DFT results

r²SCAN+rVV10 gives Sn_5 on clean β-Si3N4(0001) (lowest-energy 3D or upright configuration) (remark: the surface is metastable, as it has a lower form) a smallest Sn-Sn separation within the cluster of 2.86 Å, a nearest-neighbour distance to surface N of 2.15 Å, a cluster net charge from Bader analysis of 2.47 e, a net Hirshfeld spin moment of the cluster of 0.1 Bohr magnetons and a cluster–substrate binding energy excluding the relaxation of the detached cluster (positive = bound) of 12.23 eV.